Calculated properties

AgBiCoF6 (P-31c, No. 163)
functional: r2SCAN+U
size of the spin moment per cobalt atom with spin-orbit interaction included: 2.64 μB

PdAu4 (C2/m, No. 12)
functional: DFT (r2SCAN)
reflectivity (450 nm): 53 %
reflectivity (550 nm): 59 %
reflectivity (633 nm): 62 %
reflectivity (650 nm): 62 %

Cs2K3OsO6 (C2/m, No. 12)
functional: DFT (r2SCAN)
electron mass 4° off the a-axis: 2.8 m_e
electron effective mass along a direction 4° from the reciprocal axis c*: 9.4 m_e
electron effective mass m_e* along the b direction: 20 m_e

C8H18MnN16O6 (P-1, No. 2)
functional: hybrid DFT (HSE06)
calculated direct band gap: 3.27 eV

HfTa2Se6 (C2/m, No. 12)
functional: r2SCAN+rVV10
CIELAB lightness L*: 69
CIE a*: -1
CIE b*: 22
chroma C*: 22

CsHICl (Pm, No. 6)
functional: r2SCAN+rVV10
ΔE(VB1–VB2): 0.09 eV

Au2TiTe3 (C2/m, No. 12)
functional: r2SCAN+rVV10
bulk modulus B_0: 51 GPa

La2Rh3IrP4 (P-4m2, No. 115)
functional: DFT (r2SCAN)
imaginary part of the dielectric constant due to interband transitions at 3 eV: 12
imaginary part of the dielectric constant due to interband transitions at 5 eV: 9.9

Ni2InSe2S (Cc)
functional: DFT (r2SCAN)
occupied Se 4p band centre relative to E_F: -4.06 eV
n(S 3p) per atom summed over filled states: 4.8
occupied S 3p band centre relative to E_F: -4.69 eV

Mg6RhBi2 (Immm, No. 71)
functional: r2SCAN+rVV10
volume per atom: 25.0 A^3/atom

Ti6PdGe (Pm-3, No. 200)
functional: DFT (r2SCAN)
reflectivity (450 nm): 48 %
reflectivity (550 nm): 60 %
reflectivity (633 nm): 68 %
reflectivity (650 nm): 70 %

Na2LiBr3 (C2/m, No. 12)
functional: r2SCAN+rVV10
volume per atom: 23.8 A^3/atom